DFT results

We ran MACE-MPA-0 (machine-learned potential) on the (101) surface of Y6In3O2 (space group I4/mmm) (4.6 Å film) and found that its E_surf is 0.77 J/m2. We ran vdW-DF-C09 on a (100)-oriented barium cobaltite surface (space group Cmcm) (d_slab = 11.4 Å) (remark: doubtful: it includes the strain energy of another functional's geometry) and found that its E_surf is 0.84 J/m2. We ran HISS on a (100)-oriented PbSbO2I surface (space group Cmcm) (d_slab = 8.6 Å) (remark: doubtful: it includes the strain energy of another functional's geometry) and found that its E_surf is 0.40 J/m2. When a (100)-oriented BaInGa2Ge surface (space group C2) (d_slab = 7.2 Å) is calculated with HSE06 (remark: doubtful: it includes the strain energy of another functional's geometry), the E_surf is 0.47 J/m2. We ran MACE-MPA-0 (machine-learned potential) on a (001)-oriented manganese(II) hexafluorotitanate surface (space group Fm-3m) (d_slab = 4.0 Å) and found that its E_surf is 0.45 J/m2. When a (110)-oriented MgNi2Ga surface (space group P4/mmm) (d_slab = 4.1 Å) is calculated with r2SCAN, the E_surf is 1.31 J/m2. When a (100)-oriented MnNi4Ge surface (space group C2/m) (d_slab = 3.7 Å) is calculated with PET-OMat-S (machine-learned potential), the E_surf is 2.25 J/m2. We ran PET-OMat-S (machine-learned potential) on a (11-20)-oriented zirconium(IV) nitride surface (space group R-3m) (d_slab = 6.8 Å) and found that its E_surf is 1.69 J/m2. We ran PET-OMat-S (machine-learned potential) on a (11-20)-oriented Ta3C2 surface (space group R-3m) (d_slab = 7.8 Å) and found that its E_surf is 3.20 J/m2. We ran HSE06 on a (11-20)-oriented CaMgAu4In2 surface (space group R-3m) (d_slab = 9.5 Å) (remark: doubtful: it includes the strain energy of another functional's geometry) and found that its E_surf is 0.73 J/m2. When the (110) surface of Hf2NiC (space group Cmcm) (9.8 Å film) is calculated with r2SCAN, the E_surf is 2.70 J/m2. We ran r2SCAN on a (110)-oriented La2OSe2 surface (space group Cmc2_1) (d_slab = 16.1 Å) and found that its E_surf is 0.90 J/m2. We ran PBEsol on the (11-20) surface of Cr4GeC2As (space group P-6m2) (5.9 Å film) and found that its E_surf is 2.26 J/m2. We ran MS-PBEl on the (100) surface of BaPdSi3 (space group I4mm) (6.6 Å film) (remark: doubtful: it includes the strain energy of another functional's geometry) and found that its E_surf is 0.75 J/m2. We ran r²SCAN+rVV10 on a (101)-oriented Ti4FeRh surface (space group P4/mmm) (d_slab = 5.7 Å) (remark: doubtful: it includes the strain energy of another functional's geometry) and found that its E_surf is 2.69 J/m2. When the (110) surface of Y2ZnAl (space group Fm-3m) (5.0 Å film) is calculated with mBEEF (remark: doubtful: it includes the strain energy of another functional's geometry), the E_surf is 1.12 J/m2.